DFT results

Meep, on r2SCAN with the gap of HSE06 run on KOsF6 [R-3] finished: wire-grid extinction ratio at 193 nm = 10.4 dB, wire-grid transmittance at 193 nm = 51 %
Meep, on r2SCAN run on alpha-Ti [P63/mmc] finished: wire-grid extinction ratio at 193 nm = 8.1 dB, wire-grid transmittance at 193 nm = 21 %
Meep, on r2SCAN run on SrIrIn2 [Cmcm, #63] finished: wire-grid extinction ratio at 193 nm = 15.5 dB, wire-grid transmittance at 193 nm = 26 %
Meep, on r2SCAN run on Mg3Ag6Ga [P2_1/m, #11] finished: wire-grid extinction ratio at 193 nm = 3.6 dB, wire-grid transmittance at 193 nm = 17 %
Meep, on r2SCAN with the gap of HSE06 run on double perovskite Sr2YOsO6 finished: wire-grid extinction ratio at 193 nm = 7.4 dB, wire-grid transmittance at 193 nm = 63 %
Meep, on r2SCAN run on KAg3Zn2 [Cmcm, #63] finished: wire-grid extinction ratio at 193 nm = 3.2 dB, wire-grid transmittance at 193 nm = 16 %
Meep, on r2SCAN run on LaAg6Ga2 [P4/mmm, #123] finished: wire-grid extinction ratio at 193 nm = 8.6 dB, wire-grid transmittance at 193 nm = 23 %
Meep, on r2SCAN run on TlScS2 [P6_3/mmc, #194], gap: own, wavelength: 193, period: 100, width: 30, height: 150 finished: wire-grid extinction ratio at 193 nm = 15.3 dB, wire-grid transmittance at 193 nm = 28 %